Simulation summary

[hybrid DFT (HSE06)] oxygen-vacancy–sulfur complex near the interface of Al₂O₃-capped GaN(0001), 0.8 Å deep in a-Al₂O₃ on Ga-face GaN (0001), interface 1 (remark: one site in one model): integrated spin density in charge state +2 = 0.00 μB, minimum bond length at the S atom (S–O bond), charge state +2 = 1.584 Å, IAO charge on the sulfur atom (q = +2) = 0.45 e
[hybrid DFT (HSE06)] oxygen interstitial near the heterointerface of an amorphous HfO₂ film on amorphous InGaZnO₄, 1.1 Å into the amorphous HfO2 from interface 2, bonded to 1 Hf + 1 O + 1 Zn at charge +2, bonded to 3 Hf at charge -2 (remark: one site in one model; its depth differs with its charge): integrated spin density in charge state +1 = 1 μB, shortest interatomic distance from the O atom to a bonded neighbor, O, charge state +1 = 1.435 Å, IAO charge on the oxygen atom (q = +1) = -0.54 e, Hirshfeld spin population of the most spin-polarized atom, O, charge state +1 = 0.81 μB
[hybrid DFT (HSE06)] B on Si's site with added H near the interface of pseudomorphic Si0.75Ge0.25 on Si(001), 3.4 Å deep in Si₀.₇₅Ge₀.₂₅, measured from interface 1 (remark: one site in one model; the passivant doesn't stay bonded at the defect): integrated spin density in charge state -2 = 0.00 μB
[hybrid DFT (HSE06)] O vacancy near the o-HfO₂(100)/a-Al₂O₃ interface, mixed Al/Hf coordination (2 Al, 2 Hf), 0.1 Å inside a-Al₂O₃ from interface 2 (remark: one site in one model): integrated spin density in charge state +1 = 1 μB, closest Al···Hf approach across the vacancy at charge state +1 = 3.03 Å, Hirshfeld spin population of the most spin-polarized atom, Al, charge state +1 = 0.25 μB
[hybrid DFT (HSE06)] interstitial C near the interface of Al2O3 on 4H-SiC(0001), 4.4 Å into the 4H-SiC from interface 1, the Si face, (0001), of 4H-SiC against Al2O3, bonded to 1 C + 2 Si at charge +2, bonded to 1 C + 3 Si at charge -2 (remark: one site in one model): integrated spin density in charge state 0 = 2 μB, shortest interatomic distance from the C atom to a bonded neighbor, C, charge state 0 = 1.371 Å, IAO charge on the carbon atom (q = 0) = -0.64 e, Hirshfeld spin population of the most spin-polarized atom, C, charge state 0 = 0.57 μB
[hybrid DFT (HSE06)] Zn in place of Si near the interface of amorphous SiO₂ atop amorphous InGaZnO₄ in model 2, at a depth of 1.6 Å in amorphous SiO₂ from interface 2, 4-fold coordinated by O (remark: one site in one model): integrated spin density in charge state -1 = 1 μB, minimum bond length at the Zn atom (Zn–O bond), charge state -1 = 1.827 Å, IAO charge on the zinc atom (q = -1) = 1.55 e, Hirshfeld spin population of the most spin-polarized atom, O, charge state -1 = 0.81 μB
[hybrid DFT (HSE06)] O vacancy near the SiO₂/polar-Al₀.₂₅Ga₀.₇₅N interfaces, interface 2, Al₀.₂₅Ga₀.₇₅N (0001̄) (N face)/amorphous SiO₂, d = 4.1 Å into the SiO₂, site bonded to 2 Si atoms (remark: one site in one model): integrated spin density in charge state +2 = 0.00 μB, d_min(Si–Si) across the vacancy, q = +2 = 3.68 Å
[hybrid DFT (HSE06)] an O vacancy near the interface of orthorhombic HfO2(100) on amorphous SiO2, 1.9 Å into the amorphous SiO2 from interface 1, at a site bonded to 2 Si (remark: one site in one model): integrated spin density in charge state +1 = 1 μB, d_min(Si–Si) across the vacancy, q = +1 = 2.79 Å, Hirshfeld spin population of the most spin-polarized atom, Si, charge state +1 = 0.33 μB
[hybrid DFT (HSE06)] As vacancy near the pseudomorphic Al₀.₂₅Ga₀.₇₅As/GaAs(001) interface, 0.7 Å from interface 1 on the GaAs side, site with 4 Ga neighbors (remark: one site in one model): integrated spin density in charge state +2 = 1 μB, d_min(Ga–Ga) across the vacancy, q = +2 = 4.25 Å, Hirshfeld spin population of the most spin-polarized atom, Ga, charge state +2 = 0.21 μB
[hybrid DFT (HSE06)] regular Si-Si bond with added H and OH near the interface of Si4O5N2 on Si(001), at a depth of 1.0 Å in the Si from interface 1 (remark: one site in one model): integrated spin density in charge state 0 = 0.00 μB
[hybrid DFT (HSE06)] silicon vacancy (V_Si) in the vicinity of the Si(001)-Si₂N₂O interface, 3.5 Å from interface 1 into the Si, bonded to 4 Si atoms (remark: one site in one model; a broken-symmetry spin state): integrated spin density in charge state +1 = 1 μB, d_min(Si–Si) across the vacancy, q = +1 = 4.12 Å, Hirshfeld spin population of the most spin-polarized atom, Si, charge state +1 = 0.51 μB
[hybrid DFT (HSE06)] a C dangling bond (backed by three C, a C on a Si site of the top layer) with Al in place of the C near the interface of SiO2 on the polar faces of 4H-SiC (model 4), 1.1 Å into the 4H-SiC from interface 1, the Si face, (0001), of 4H-SiC against SiO2 (remark: one site in one model): integrated spin density in charge state 0 = 0.00 μB, minimum bond length at the Al atom (Al–C bond), charge state 0 = 1.913 Å, IAO charge on the aluminum atom (q = 0) = 0.98 e